Computed values

Formula, Space group, System, Method, Remark, Result
Rb4CdAsP, #160, -, r²SCAN, -, harmonic mean of the directional hole effective masses 2.122 m₀
Mg4SSeTe2, #6, -, PBE, doubtful, harmonic mean of the directional hole effective masses 0.442 m₀
ordered Sn0.25Si0.75C, #215, +1.6% uniaxial deformation along [111], r²SCAN, -, harmonic mean of the directional hole effective masses 0.592 m₀; strain energy Es 4.126 meV/atom; uniaxial stress σ (positive in tension) 7.075 GPa
GeSi3, R3m, +1.2% uniaxial strain along [0001], GFN1-xTB (tight binding), doubtful: the gap is so narrow that the bands may be inverted, harmonic mean of the directional hole effective masses 0.288 m₀
ordered SnS0.5Se1.5, #10, (001) in-plane biaxial strain of +2.4%, r2SCAN+rVV10, -, harmonic mean of the directional hole effective masses 0.498 m₀
AgCu3O2, #64, -, LDA, -, harmonic mean of the directional hole effective masses 0.306 m₀
Sb2S3, -, "two-dimensional structure, isotropic in-plane strain of -0.75%", PBEsol, -, harmonic mean of the directional hole effective masses 1.866 m₀; strain energy Es 0.528 meV/atom; mean normal membrane stress (tension positive) -0.258 N/m
Sn2SO5, #12, -, PBEsol, -, harmonic mean of the directional hole effective masses 1.293 m₀